compound & case & method & shortest bond from adsorbate N to surface In [Å] & largest change in Si-N bond length on adsorption [Å] & largest change in C-N bond length on adsorption [Å] & largest change in Si-C bond length on adsorption [Å] \\
\hline
SiMe2(NMe2)2 adsorbed on bare InP(110) & coverage 0.68 per nm², intact & r2SCAN+rVV10 & 2.38 & 0.103 & 0.036 & -0.015 \\